HSE06 ΔSCF on r2SCAN+rVV10 geometries run on dimerized Si(100) (2×1) fully covered by NH2/H pairs, one per dimer, with the NH2 groups in line along one side of the row, surface Si atom (bonded to H and 3 Si; 1.7 Å below the surface's top heavy atom; one of 4 alike) finished: vacuum-referenced Si 2p3/2 core-level binding energy calibrated against one experimental peak = 103.63 eV, E_B(Si 2p3/2) − E_B(substrate Si 2p3/2) = 0.27 eV